Computed values

With DFT-HSE06, we obtain for the Sr-Cu pair (Sr(Hf)–Cu(i)) in monoclinic hafnium oxide (charge +2, spin 1/2, about C1 symmetry, nucleus: Hf with 7 O at 2.01 to 2.45 Å, 2.04 Å from the atom with the most spin) (remark: the isotropic part lacks core polarization) an isotropic component of the ¹⁷⁷Hf hyperfine tensor of -23.8 MHz and a ¹⁷⁷Hf anisotropic hyperfine parameter b (A∥ = a + 2b) of -0.97 MHz. With transition-state theory on RPBE with r2SCAN+rVV10's prefactor, we obtain for an isolated Mg adatom on Re(0001) (remark: the same calculation in r2SCAN+rVV10 missed its lab check on barriers; only a scale, as the barrier is under 3 kT) a hopping rate per path in the easiest direction at 100 °C of 1.4e+11 s⁻¹, a hopping rate per path in the easiest direction at 250 °C of 3.4e+11 s⁻¹ and a hopping rate per path in the easiest direction at 400 °C of 5.5e+11 s⁻¹. With r2SCAN with semicore states, we obtain for an O atom (bonded to 2 Ga and 1 Zn at 1.80 to 1.96 Å) in amorphous Ga-Zn oxide (Ga:Zn = 1:1) (defect-free, quenched sample 5) (remark: such values missed their lab check; a learned potential made the glass) a ¹⁷O C_Q of 4.94 MHz. Calculations on splitting of Hf(HF)NF3* into HfNF3* + HF* on the mixed hafnium/nitrogen-terminated HfN(100) surface with r2SCAN+rVV10//rev-vdW-DF2 (remark: the same calculation in rev-vdW-DF2 missed its lab check; freeing the products takes more than this barrier; a reactant or product has no intact minimum) yield an activation barrier relative to the adsorbed reactant of 0.54 eV. With r2SCAN+rVV10 on rev-vdW-DF2 geometries, we obtain for an ordered monolayer of the thiol C6HF5S (R-SH → RS* + ½ H2, R = pentafluorophenyl) on bare Ni(111) (3.85 molecules per nm², 2 per cell) (remark: not checked against measurements) an energy change per molecule on reaction of the gas with the uncoated surface (negative if energy is released) of -2.18 eV and a φ (uncoated substrate) of 5.01 eV. Calculations on the band of the wag of NH2 bonded to Hf and Si (mixed with the Si-N stretch of NH2 bonded to Hf and Si; the 2nd highest in wavenumber of 3 such; one mode per cell) at the reacting site after the step N-HfCl3* + N2H4 → N-HfCl2(NHNH2)* + HCl (earlier: HfCl4 binds at N-H and loses Cl as HCl) on β-Si3N4(0001) with 6.0 NH2 and 6.0 NH per nm² (1.5 nm² cell) with rev-vdW-DF2 (remark: such values missed their lab check in r2SCAN+rVV10; the product may have lower forms) yield a vibrational frequency in the harmonic approximation of 818 1/cm. With LC-ωPBE-D3(BJ)/SMD//B3LYP-D4, we obtain for the aqueous cleavage of the Si-N bond of Si(NHSiH3)2(NH2)-NH2 (a cluster model of silicon nitride) by OH⁻ with N(CH3)4⁺ (3 further explicit waters, etchant at 1 mol/L, its parts already together, associative path) (remark: this method missed its lab check; ωB97M-V's Si-N barriers are far below those from measured etch rates) an effective activation Gibbs energy at 25 °C (maximum rise above the lowest preceding minimum, reactants included) of 51.6 kJ/mol and a per-bond log10 TST rate (rate in s⁻¹) for 1 M preassociated etchant at T = 25 °C of 3.7. With optB86b-vdW on r2SCAN geometries, we obtain for Ca diffusing by the vacancy mechanism in zirconium disilicide (ZrSi2) [Cmcm] (Si-site substitution with a V_Si partner, c < a < b setting) (remark: the same calculation in r2SCAN missed its lab check) a diffusion activation energy at constant vacancy concentration of 0.66 eV.